crystal	symmetry	system	method	LDA decomposition energy (compound minus competing-phase mixture) [meV per atom]
Ba$_3$FeTiN$_4$	C2/c, #15	compare: mixture	LDA against the same mixture relaxed again	9
CsRbAu2	R-3m	compare: mixture	LDA against the same mixture relaxed again	140